{"formula": "CuHfPd", "sg": "I4mm", "xc": "the Boltzmann equation for a metal (on r2SCAN's electron-phonon coupling, with PBEsol's spin-orbit correction)", "electronic mean free path ℓ at T = 300 K from r²SCAN, with any spin–orbit coupling correction included [nm]": 10.9, "resistivity due to electron-phonon scattering at 300 K [μΩ-cm]": 16.98, "r2SCAN resistivity of a square wire of width 8 nm at 300 K, including any spin-orbit correction [μΩ-cm]": 29.2, "Drude relaxation time at 300 K (r2SCAN, with any spin-orbit correction) [fs]": 14.9, "maximum-to-minimum directional resistivity ratio from r2SCAN with any spin-orbit coupling correction": 1.13, "phonon-limited resistivity at 300 K along the most conductive direction (r2SCAN, with any spin-orbit correction) [μΩ-cm]": 16.31}